First-principles data

Re$_2$TaAl$_5$Ti in Cm, no. 8 was studied in optPBE-vdW, where its electronic density of states near the Fermi level (within about 0.2 eV) equals 0.523 states/eV per atom.
Pd$_3$LaB in Pm$\bar{3}$m, no. 221 was studied in TASK, where its electronic density of states near the Fermi level (within about 0.2 eV) equals 0.714 states/eV per atom.